Simulation summary

With r²SCAN, we obtain for monoclinic ScPt3Si2 (C2/m) a Fermi-level DOS projected onto Sc 3d orbitals (per eV per Sc atom) of 0.62, a Fermi-level DOS projected onto Pt 5d orbitals (per eV per Pt atom) of 0.29 and a Fermi-level DOS projected onto Si 3p orbitals (per eV per Si atom) of 0.33.
Calculations on monoclinic CsRbCN2 (Cm) with r²SCAN yield an average electron effective mass of 0.59 m₀.